Calculated properties

Formula	Symmetry	System	Functional	Remark	Relative total energy (P63/m phase taken as zero) [meV per atom]
willemite-II Si3N4	-	-	PBEsol	doubtful: it includes the strain energy of another functional's geometry	84.20
β-Ge3N4	P63/m	started as P63	revTPSS	-	0.00
As4 Ge3	P63, no. 173	-	PBE	doubtful: it includes the strain energy of another functional's geometry	-25.78